Cd2Ge4MnRe5 [Cmmm, orthorhombic] / r2SCAN (remark: not the ground state) / formation energy: 0.31 eV/atom